Relaxed structures from a DFT study of interstitial Zr at the perfect screw dislocation in Si (Fd-3m)

They can include metastable forms and reference structures, such as a clean host or a free molecule. Learned potentials proposed many of the starting structures, and made any amorphous part.

The defect in the dipole's cell (Si576Zr), relaxed in r2SCAN:
577
Lattice="20.3435 -18.8596 1.9249 19.8426 18.8596 -1.9245 0 0 15.3992" pbc="T T T"
Si 28.887 9.825 -0.945
Si 13.287 8.961 -0.692
Si 26.654 9.076 -0.728
Si 13.28 6.607 -0.627
Si 15.507 9.767 -0.562
Si 24.411 13.01 -0.574
Si 17.765 5.875 -0.465
Si 24.437 5.926 -0.526
Si 19.983 6.681 -0.451
Si 19.974 9.038 -0.496
Si 22.195 9.843 -0.535
Si 15.51 12.124 -0.537
Si 22.188 12.202 -0.484
Si 17.726 12.93 -0.45
Si 17.794 3.521 -0.322
Si 17.71 15.284 -0.316
Si 19.918 16.103 -0.292
Si 19.85 18.455 -0.052
Si 13.572 -0.45 0.05
Si 15.739 0.366 -0.028
Si 39.068 0.389 -0.005
Si 5.594 0.442 0.08
Si 28.781 0.537 0.306
Si 24.638 -3.509 0.391
Si 13.503 -2.809 0.361
Si 5.482 2.786 0.359
Si 34.525 3.477 0.399
Si 26.861 -2.705 0.535
Si 32.306 2.659 0.523
Si 11.317 -3.697 0.647
Si 7.715 3.508 0.608
Si 11.304 -6.016 0.724
Si 7.707 5.881 0.703
Si 29.149 -6.686 0.838
Si 30.006 6.694 0.871
Si 30.015 9.048 0.937
Si 9.923 6.647 1.05
Si 9.924 9.009 0.97
Si 9.051 -6.678 1.05
Si 31.384 -5.972 1.184
Si 27.755 3.679 1.239
Si 27.761 6.003 1.175
Si 12.164 9.74 1.198
Si 25.543 9.856 1.241
Si 31.4 -3.625 1.284
Si 14.409 5.846 1.347
Si 25.543 12.219 1.302
Si 6.76 -2.662 1.381
Si 12.204 2.68 1.351
Si 16.634 6.641 1.436
Si 23.324 6.707 1.409
Si 16.628 8.996 1.382
Si 23.318 9.065 1.375
Si 18.848 9.802 1.43
Si 14.39 12.891 1.38
Si 4.541 -3.486 1.501
Si 33.605 -2.814 1.514
Si 25.569 2.793 1.533
Si 14.425 3.487 1.493
Si 21.105 5.903 1.483
Si 18.839 12.157 1.472
Si 21.056 12.966 1.465
Si 10.285 -0.546 1.604
Si 18.918 2.737 1.639
Si 21.13 3.547 1.618
Si 21.026 15.32 1.608
Si 33.564 -0.463 1.785
Si 23.341 -0.38 1.923
Si 2.196 0.416 1.904
Si 12.405 0.356 1.884
Si 18.988 0.387 1.912
Si 25.509 0.435 1.857
Si 35.76 0.359 1.904
Si 16.782 -0.429 1.959
Si 6.672 -0.337 2.029
Si 19.157 -16.12 2.18
Si 21.367 -15.305 2.202
Si 21.271 -3.54 2.204
Si 16.83 -2.782 2.187
Si 23.479 -2.724 2.247
Si 21.344 -12.95 2.334
Si 19.084 -6.699 2.338
Si 21.302 -5.894 2.347
Si 14.618 -3.585 2.292
Si 35.664 2.703 2.267
Si 4.357 3.575 2.285
Si 16.879 -12.217 2.379
Si 23.563 -12.148 2.408
Si 16.872 -9.859 2.427
Si 23.561 -9.791 2.439
Si 19.093 -9.056 2.382
Si 14.629 -5.94 2.423
Si 14.656 -13.019 2.474
Si 25.786 -6.632 2.509
Si 10.152 -2.768 2.514
Si 12.41 -9.082 2.632
Si 25.781 -8.987 2.575
Si 12.414 -6.735 2.636
Si 28.036 -3.504 2.569
Si 31.161 3.489 2.567
Si 28.024 -5.87 2.693
Si 8.81 2.868 2.656
Si 31.151 5.856 2.709
Si 28.806 0.562 2.793
Si 8.707 0.563 2.932
Si 28.888 9.843 2.912
Si 7.932 -5.86 3.041
Si 11.057 5.847 3.044
Si 32.52 -6.775 3.118
Si 28.916 2.868 3.078
Si 26.659 9.081 3.144
Si 7.944 -3.492 3.157
Si 30.269 -2.837 3.17
Si 11.059 3.482 3.184
Si 13.283 6.629 3.236
Si 26.659 6.727 3.154
Si 13.278 8.991 3.173
Si 24.441 5.931 3.332
Si 15.507 9.767 3.293
Si 22.193 9.836 3.315
Si 15.503 12.119 3.319
Si 24.409 12.998 3.268
Si 34.728 -3.617 3.424
Si 17.758 5.868 3.387
Si 19.979 6.675 3.398
Si 19.972 9.03 3.354
Si 22.188 12.193 3.363
Si 17.718 12.931 3.406
Si 36.933 -2.796 3.549
Si 3.393 -2.72 3.486
Si 15.566 2.699 3.475
Si 17.783 3.512 3.526
Si 24.462 3.575 3.46
Si 17.687 15.286 3.544
Si 22.251 2.767 3.564
Si 19.899 16.104 3.568
Si 26.781 -0.332 3.731
Si 3.236 -0.379 3.822
Si 36.903 -0.442 3.784
Si 15.607 0.358 3.833
Si 22.306 0.418 3.84
Si 32.56 0.372 3.784
Si 39.098 0.384 3.838
Si 19.831 18.454 3.837
Si 30.47 -0.61 3.923
Si 13.381 -0.456 3.933
Si 20.112 -0.4 3.863
Si 5.402 0.438 3.901
Si 22.49 -16.094 4.102
Si 18.034 -15.342 4.141
Si 17.951 -3.567 4.126
Si 20.162 -2.752 4.103
Si 24.625 -3.488 4.227
Si 13.489 -2.8 4.21
Si 5.467 2.796 4.211
Si 18.006 -12.985 4.281
Si 24.683 -12.931 4.336
Si 20.226 -12.178 4.27
Si 20.218 -9.821 4.309
Si 22.44 -9.016 4.349
Si 15.754 -6.723 4.335
Si 22.434 -6.658 4.295
Si 17.972 -5.922 4.257
Si 26.839 -2.664 4.336
Si 34.526 3.491 4.252
Si 13.538 -12.236 4.444
Si 15.755 -9.08 4.369
Si 24.655 -5.849 4.387
Si 32.312 2.682 4.396
Si 26.907 -12.151 4.506
Si 13.537 -9.882 4.508
Si 26.906 -9.796 4.517
Si 11.257 -3.52 4.461
Si 7.653 3.686 4.495
Si 11.263 -5.894 4.56
Si 7.665 6.005 4.569
Si 29.141 -6.689 4.684
Si 30.021 6.662 4.699
Si 29.136 -9.047 4.762
Si 9.923 9.025 4.819
Si 30.019 9.024 4.771
Si 9.047 -6.657 4.91
Si 9.918 6.667 4.895
Si 31.391 -6.024 5.013
Si 27.801 5.904 5.028
Si 31.403 -3.704 5.089
Si 27.816 3.539 5.104
Si 12.15 9.779 5.072
Si 25.533 9.867 5.094
Si 6.771 -2.693 5.202
Si 12.213 2.649 5.229
Si 14.41 5.829 5.196
Si 16.629 8.996 5.236
Si 23.314 9.064 5.226
Si 25.532 12.223 5.158
Si 14.381 12.892 5.237
Si 4.551 -3.504 5.341
Si 33.6 -2.846 5.342
Si 14.434 3.467 5.348
Si 21.1 5.904 5.333
Si 16.633 6.638 5.29
Si 23.318 6.706 5.261
Si 18.851 9.801 5.279
Si 18.846 12.157 5.319
Si 21.065 12.969 5.312
Si 25.595 2.786 5.384
Si 8.689 0.533 5.454
Si 18.912 2.736 5.485
Si 21.124 3.55 5.464
Si 21.039 15.325 5.45
Si 33.697 -0.495 5.612
Si 6.569 -0.37 5.734
Si 18.976 0.385 5.734
Si 25.724 0.445 5.695
Si 16.784 -0.433 5.759
Si 23.488 -0.365 5.77
Si 2.194 0.414 5.811
Si 35.841 0.36 5.756
Si 12.3 0.325 5.879
Si 19.162 -16.126 6.029
Si 16.825 -2.783 6.026
Si 21.373 -15.314 6.051
Si 14.614 -3.591 6.136
Si 21.291 -3.526 6.059
Si 23.508 -2.71 6.106
Si 35.665 2.698 6.114
Si 4.352 3.575 6.143
Si 21.35 -12.957 6.184
Si 16.881 -12.209 6.23
Si 19.098 -9.048 6.235
Si 19.092 -6.691 6.192
Si 21.312 -5.882 6.198
Si 14.66 -13.01 6.333
Si 23.569 -12.153 6.259
Si 16.876 -9.851 6.28
Si 23.562 -9.796 6.288
Si 14.63 -5.945 6.263
Si 25.788 -9.012 6.418
Si 12.407 -6.726 6.436
Si 25.779 -6.649 6.351
Si 27.967 -3.489 6.365
Si 30.351 -0.527 6.368
Si 8.819 2.756 6.361
Si 31.146 3.51 6.429
Si 12.406 -9.082 6.45
Si 28 -5.857 6.526
Si 10.162 -2.879 6.508
Si 31.14 5.875 6.571
Si 10.266 -0.574 6.784
Si 28.889 9.819 6.751
Si 7.915 -5.856 6.9
Si 30.189 -2.831 6.885
Si 11.04 5.847 6.885
Si 32.493 -6.72 7.001
Si 7.914 -3.492 7.037
Si 28.947 2.78 7.014
Si 11.028 3.479 7.005
Si 26.66 6.713 6.971
Si 13.283 8.967 7.007
Si 26.659 9.066 6.974
Si 13.278 6.61 7.073
Si 15.504 9.771 7.143
Si 24.413 13.009 7.127
Si 17.766 5.874 7.239
Si 24.443 5.921 7.174
Si 19.976 9.036 7.206
Si 22.197 9.842 7.166
Si 15.504 12.129 7.17
Si 22.191 12.2 7.215
Si 34.69 -3.624 7.273
Si 3.414 -2.72 7.326
Si 15.584 2.704 7.333
Si 24.461 3.566 7.304
Si 19.985 6.68 7.251
Si 17.723 12.929 7.25
Si 36.899 -2.796 7.413
Si 32.419 0.406 7.386
Si 22.247 2.765 7.404
Si 17.794 3.52 7.38
Si 17.698 15.284 7.381
Si 19.909 16.103 7.405
Si 22.304 0.413 7.642
Si 13.571 -0.451 7.75
Si 3.372 -0.376 7.682
Si 20.093 -0.402 7.688
Si 36.856 -0.446 7.679
Si 26.784 -0.337 7.728
Si 15.737 0.363 7.672
Si 39.049 0.383 7.712
Si 19.847 18.454 7.653
Si 5.596 0.444 7.782
Si 28.95 0.562 7.795
Si 20.155 -2.752 7.947
Si 22.482 -16.092 7.966
Si 18.033 -15.341 7.989
Si 17.944 -3.562 7.972
Si 18.007 -12.985 8.13
Si 20.226 -12.179 8.116
Si 22.437 -6.657 8.146
Si 17.965 -5.917 8.106
Si 24.648 -3.491 8.088
Si 13.503 -2.81 8.061
Si 5.483 2.788 8.059
Si 34.508 3.473 8.097
Si 24.685 -12.929 8.196
Si 20.22 -9.822 8.158
Si 15.752 -9.075 8.219
Si 22.442 -9.015 8.197
Si 15.746 -6.719 8.186
Si 24.66 -5.852 8.236
Si 26.871 -2.677 8.224
Si 32.278 2.67 8.24
Si 13.526 -12.216 8.295
Si 11.318 -3.699 8.346
Si 7.716 3.512 8.307
Si 26.901 -12.127 8.404
Si 13.525 -9.855 8.355
Si 26.902 -9.775 8.394
Si 11.305 -6.018 8.423
Si 7.708 5.887 8.402
Si 29.114 -6.662 8.525
Si 29.138 -9.03 8.613
Si 30.01 6.679 8.561
Si 30.016 9.036 8.63
Si 9.053 -6.683 8.748
Si 9.924 6.657 8.746
Si 9.923 9.022 8.665
Si 31.327 -5.902 8.884
Si 27.78 3.636 8.931
Si 27.773 5.968 8.88
Si 12.157 9.771 8.882
Si 25.547 9.849 8.942
Si 31.306 -3.515 8.972
Si 12.204 2.679 9.049
Si 14.411 5.842 9.042
Si 25.545 12.214 9.002
Si 6.762 -2.661 9.08
Si 16.633 6.644 9.136
Si 23.328 6.704 9.108
Si 16.628 9.001 9.084
Si 23.32 9.061 9.074
Si 18.849 9.803 9.129
Si 14.38 12.931 9.074
Si 4.545 -3.488 9.2
Si 33.569 -2.81 9.188
Si 25.582 2.785 9.233
Si 14.426 3.485 9.191
Si 21.108 5.901 9.182
Si 18.842 12.159 9.169
Si 21.059 12.966 9.162
Si 10.286 -0.547 9.304
Si 18.92 2.734 9.338
Si 21.133 3.545 9.315
Si 21.029 15.32 9.3
Zr 30.853 -0.786 9.366
Si 33.509 -0.467 9.419
Si 23.38 -0.377 9.613
Si 2.194 0.417 9.606
Si 12.406 0.355 9.584
Si 18.993 0.384 9.604
Si 25.563 0.427 9.56
Si 35.707 0.389 9.613
Si 16.785 -0.431 9.655
Si 6.677 -0.337 9.728
Si 19.143 -16.124 9.888
Si 21.358 -15.308 9.906
Si 21.278 -3.538 9.905
Si 16.832 -2.784 9.886
Si 23.489 -2.721 9.949
Si 21.34 -12.952 10.035
Si 19.086 -6.7 10.038
Si 21.305 -5.893 10.047
Si 14.619 -3.587 9.991
Si 35.623 2.726 9.988
Si 4.357 3.576 9.985
Si 16.871 -12.221 10.079
Si 23.56 -12.148 10.108
Si 16.869 -9.862 10.127
Si 23.56 -9.79 10.139
Si 19.092 -9.057 10.082
Si 14.629 -5.942 10.122
Si 14.644 -13.021 10.176
Si 25.777 -6.626 10.209
Si 10.153 -2.77 10.213
Si 12.41 -9.087 10.329
Si 25.78 -8.982 10.275
Si 12.414 -6.739 10.334
Si 28.005 -3.494 10.273
Si 31.135 3.498 10.284
Si 28.015 -5.864 10.402
Si 8.812 2.87 10.354
Si 31.133 5.86 10.419
Si 8.711 0.564 10.631
Si 28.89 9.835 10.609
Si 7.933 -5.864 10.739
Si 11.058 5.852 10.739
Si 32.51 -6.731 10.802
Si 28.807 0.477 10.778
Si 28.909 2.805 10.795
Si 26.663 9.069 10.844
Si 7.945 -3.495 10.856
Si 11.061 3.485 10.881
Si 13.284 6.634 10.922
Si 26.666 6.709 10.855
Si 13.28 8.996 10.853
Si 24.443 5.927 11.031
Si 15.504 9.786 10.987
Si 22.194 9.836 11.012
Si 15.5 12.146 11.012
Si 24.409 12.998 10.965
Si 34.707 -3.567 11.125
Si 30.164 -2.798 11.073
Si 17.759 5.867 11.084
Si 19.979 6.674 11.095
Si 19.973 9.031 11.052
Si 22.188 12.193 11.061
Si 17.721 12.941 11.099
Si 36.925 -2.783 11.242
Si 3.395 -2.719 11.181
Si 15.566 2.698 11.173
Si 17.783 3.511 11.223
Si 24.464 3.572 11.155
Si 17.699 15.296 11.231
Si 22.253 2.766 11.261
Si 19.909 16.107 11.258
Si 3.242 -0.378 11.518
Si 26.745 -0.371 11.491
Si 36.87 -0.434 11.486
Si 15.608 0.357 11.529
Si 22.309 0.415 11.523
Si 32.377 0.446 11.539
Si 39.078 0.388 11.529
Si 19.835 18.458 11.521
Si 13.382 -0.457 11.631
Si 20.114 -0.402 11.554
Si 5.407 0.438 11.597
Si 22.49 -16.093 11.802
Si 18.013 -15.346 11.847
Si 17.951 -3.568 11.825
Si 20.163 -2.754 11.802
Si 24.618 -3.5 11.939
Si 13.488 -2.801 11.909
Si 5.47 2.796 11.909
Si 17.995 -12.989 11.983
Si 24.684 -12.93 12.035
Si 20.217 -12.183 11.97
Si 20.213 -9.826 12.01
Si 15.752 -6.726 12.034
Si 22.429 -6.665 11.998
Si 17.97 -5.924 11.957
Si 34.479 3.49 11.979
Si 13.523 -12.241 12.148
Si 15.751 -9.083 12.069
Si 22.435 -9.022 12.05
Si 24.649 -5.858 12.095
Si 26.838 -2.694 12.08
Si 26.908 -12.148 12.205
Si 13.531 -9.887 12.209
Si 26.908 -9.793 12.216
Si 11.256 -3.523 12.16
Si 30.286 -0.491 12.19
Si 32.231 2.733 12.158
Si 7.656 3.686 12.193
Si 11.263 -5.897 12.259
Si 7.668 6.005 12.267
Si 29.146 -6.682 12.389
Si 30.008 6.666 12.41
Si 29.139 -9.042 12.462
Si 9.93 9.024 12.518
Si 30.012 9.026 12.477
Si 9.047 -6.663 12.607
Si 9.921 6.666 12.592
Si 31.401 -6.024 12.718
Si 27.796 5.887 12.741
Si 31.454 -3.705 12.843
Si 27.809 3.512 12.817
Si 12.165 9.761 12.757
Si 25.532 9.87 12.788
Si 6.771 -2.694 12.899
Si 12.214 2.65 12.926
Si 14.409 5.834 12.889
Si 16.627 9 12.927
Si 23.314 9.065 12.925
Si 25.53 12.225 12.855
Si 14.389 12.918 12.935
Si 4.55 -3.504 13.037
Si 14.434 3.471 13.044
Si 21.099 5.904 13.03
Si 16.633 6.64 12.983
Si 23.317 6.708 12.958
Si 18.85 9.804 12.975
Si 18.845 12.161 13.015
Si 21.065 12.97 13.009
Si 33.621 -2.79 13.066
Si 25.581 2.779 13.086
Si 21.041 15.327 13.147
Si 8.69 0.533 13.152
Si 18.911 2.736 13.182
Si 21.123 3.549 13.161
Si 33.633 -0.427 13.32
Si 6.57 -0.37 13.432
Si 18.976 0.384 13.427
Si 25.656 0.433 13.4
Si 16.784 -0.432 13.456
Si 23.441 -0.375 13.476
Si 2.198 0.416 13.5
Si 35.81 0.369 13.453
Si 12.302 0.325 13.577
Si 19.157 -16.123 13.728
Si 21.371 -15.314 13.748
Si 16.823 -2.783 13.725
Si 14.613 -3.592 13.835
Si 21.282 -3.533 13.763
Si 23.496 -2.719 13.813
Si 35.667 2.708 13.813
Si 4.355 3.574 13.839
Si 21.348 -12.959 13.882
Si 16.869 -12.215 13.933
Si 19.091 -9.053 13.935
Si 19.086 -6.696 13.892
Si 21.306 -5.89 13.9
Si 14.642 -13.012 14.039
Si 23.567 -12.156 13.958
Si 16.869 -9.856 13.98
Si 23.56 -9.801 13.988
Si 14.628 -5.946 13.963
Si 25.788 -9.02 14.12
Si 12.405 -6.728 14.136
Si 25.781 -6.659 14.055
Si 28.008 -3.521 14.109
Si 8.82 2.756 14.061
Si 12.401 -9.084 14.152
Si 28.009 -5.883 14.247
Si 10.162 -2.88 14.207
Si 31.101 3.529 14.176
Si 31.123 5.887 14.289
Si 10.267 -0.574 14.482
Si 7.915 -5.858 14.598
Si 30.442 -0.657 14.589
Si 11.041 5.845 14.584
Si 32.52 -6.75 14.691
Si 7.913 -3.493 14.735
Si 30.264 -2.961 14.694
Si 11.029 3.478 14.704
Si 26.651 6.727 14.664
Si 28.908 2.752 14.764
Si 34.73 -3.585 14.987
Si 3.414 -2.72 15.023
Si 15.582 2.708 15.032
Si 24.453 3.571 15.001
Si 36.937 -2.785 15.106
Si 22.24 2.766 15.104
Si 32.473 0.337 15.276
Si 22.276 0.414 15.347
Si 3.37 -0.376 15.377
Si 20.074 -0.402 15.391
Si 26.666 -0.38 15.42
Si 36.883 -0.435 15.357
Si 20.147 -2.753 15.648
Si 22.486 -16.091 15.661
Si 18.035 -15.337 15.687
Si 17.937 -3.564 15.672
Si 18.007 -12.983 15.828
Si 20.226 -12.179 15.814
Si 22.432 -6.665 15.847
Si 17.961 -5.92 15.806
Si 24.686 -12.931 15.894
Si 20.218 -9.824 15.857
Si 15.747 -9.078 15.92
Si 22.439 -9.021 15.897
Si 15.742 -6.721 15.886
Si 24.655 -5.867 15.938
Si 13.517 -12.218 16.003
Si 26.901 -12.133 16.103
Si 13.519 -9.856 16.058
Si 26.905 -9.784 16.094
Si 29.142 -9.046 16.316
